Task: estimate the rSCAN result for matlockite-type BaFCl (P4/nmm).
Answer: m_h* (harmonic average over directions) 1.618 m₀